{"formula": "CsSc3Au2Te6", "sg": "C2/m", "case": "(110) facet, t_film = 4.0 Å", "xc": "PET-OMat-S (machine-learned potential)", "specific surface energy [J m⁻²]": 0.29}
{"formula": "B2 AuMg", "sg": "Pm-3m", "case": "(110) surface, 18.4 Å film", "xc": "PBE+D3(BJ)", "remark": "doubtful: it includes the strain energy of another functional's geometry", "specific surface energy [J m⁻²]": 1.35}
{"formula": "ordered Cs0.5Rb0.5Cl", "sg": "P-3m1", "case": "(10-10) facet, t_film = 8.0 Å", "xc": "PBE", "remark": "doubtful: it includes the strain energy of another functional's geometry", "specific surface energy [J m⁻²]": 0.16}
{"formula": "ordered ScSbSe0.5Te2.5", "sg": "Cm", "case": "(010) facet, t_film = 8.0 Å", "xc": "PBE", "remark": "doubtful: it includes the strain energy of another functional's geometry", "specific surface energy [J m⁻²]": 0.37}
{"formula": "ZrSiO4", "sg": "F-43m", "case": "(110) facet, t_film = 5.8 Å", "xc": "PBE", "remark": "doubtful: it includes the strain energy of another functional's geometry", "specific surface energy [J m⁻²]": 1.35}
{"formula": "Al2NP", "sg": "P3m1", "case": "(11-20) facet, t_film = 7.0 Å", "xc": "SCAN", "remark": "doubtful: it includes the strain energy of another functional's geometry", "specific surface energy [J m⁻²]": 0.49}
{"formula": "rh-In2O3", "case": "(0001) facet, t_film = 7.3 Å", "xc": "r2SCAN", "remark": "doubtful: it includes the strain energy of another functional's geometry", "specific surface energy [J m⁻²]": 1.31}
{"formula": "Ag", "sg": "Fm-3m", "case": "(001) surface, 8.1 Å film", "lab value": "Ag (Fm-3m): mean surface energy 1.14 J/m²", "xc": "LDA", "remark": "doubtful: it includes the strain energy of another functional's geometry", "specific surface energy [J m⁻²]": 1.28}
{"formula": "α-MgH2", "case": "(100) facet, t_film = 20.1 Å", "xc": "PBE+D4", "remark": "doubtful: it includes the strain energy of another functional's geometry", "specific surface energy [J m⁻²]": 0.66}
{"formula": "layered perovskite Sr2VO4", "case": "(001) facet, t_film = 18.8 Å", "xc": "MACE-MPA-0 (machine-learned potential)", "specific surface energy [J m⁻²]": 0.57}
{"formula": "CoPd2Ni3", "sg": "Amm2", "case": "(010) surface, 3.7 Å film", "xc": "r2SCAN", "remark": "doubtful: it includes the strain energy of another functional's geometry", "specific surface energy [J m⁻²]": 2.01}
{"formula": "CoNi", "sg": "R-3m", "case": "(10-10) facet, t_film = 5.6 Å", "xc": "SevenNet-0 (machine-learned potential)", "specific surface energy [J m⁻²]": 2.17}
{"formula": "IrPtSi2", "sg": "P21/m", "case": "(010) facet, t_film = 7.2 Å", "xc": "LDA (VWN)", "remark": "doubtful: it includes the strain energy of another functional's geometry", "specific surface energy [J m⁻²]": 2.17}
{"formula": "PtInGa", "sg": "F-43m", "case": "(110) facet, t_film = 4.4 Å", "xc": "PBE", "specific surface energy [J m⁻²]": 0.74}
{"formula": "CdHg4Se4Te", "sg": "Imm2", "case": "(010) surface, 6.7 Å film", "xc": "PET-MAD-S 1.6+D3(BJ) (machine-learned potential)", "specific surface energy [J m⁻²]": 0.36}
{"formula": "CrFeNiCu", "sg": "P4mm", "case": "(110) facet, t_film = 6.9 Å", "xc": "PBEsol", "specific surface energy [J m⁻²]": 2.58}
{"formula": "CuPt-ordered In0.5Ga0.5P", "case": "(11-20) facet, t_film = 6.0 Å", "xc": "PBEsol+D3(BJ)", "remark": "doubtful: it includes the strain energy of another functional's geometry", "specific surface energy [J m⁻²]": 1.04}
{"formula": "GaAlO3", "sg": "R-3", "case": "(0001) facet, t_film = 4.4 Å", "xc": "PBEsol", "specific surface energy [J m⁻²]": 1.21}
{"formula": "PdNiBi2", "sg": "P-3m1", "case": "(10-10) facet, t_film = 11.0 Å", "xc": "PBE", "specific surface energy [J m⁻²]": 0.64}
{"formula": "orthorhombic tridymite (SiO2)", "sg": "C2221", "case": "(110) facet, t_film = 13.2 Å", "lab value": "SiO2 (amorphous): mean surface energy 0.27 J/m² (surface enthalpy)", "xc": "MACE-MPA-0 (machine-learned potential)", "specific surface energy [J m⁻²]": 1.69}
{"formula": "Si2CGe", "sg": "R3m", "case": "(11-20) facet, t_film = 10.1 Å", "xc": "MACE-MPA-0 (machine-learned potential)", "specific surface energy [J m⁻²]": 0.62}
{"formula": "Cu2GeSe3", "sg": "Cc", "case": "(010) facet, t_film = 17.9 Å", "xc": "MACE-MPA-0+D3(BJ) (machine-learned potential)", "specific surface energy [J m⁻²]": 0.64}
{"formula": "anti-NiAs-type NbN", "case": "(11-20) facet, t_film = 8.9 Å", "xc": "PBE", "remark": "doubtful: it includes the strain energy of another functional's geometry", "specific surface energy [J m⁻²]": 2.65}
{"formula": "YNbO4", "sg": "P21", "case": "(001) facet, t_film = 5.3 Å", "xc": "PBEsol", "specific surface energy [J m⁻²]": 1.80}